Computed values

r2SCAN+rVV10//rev-vdW-DF2 gives Ir(CH$_2$CHCH$_2$)(CO)$_2$(ads) on Ir(111) (remark: the same calculation in rev-vdW-DF2 missed its lab check) a formation energy taking Ir(s), CH$_4$(g), H$_2$O(g) and H$_2$(g) as the reference states of 4.87 eV.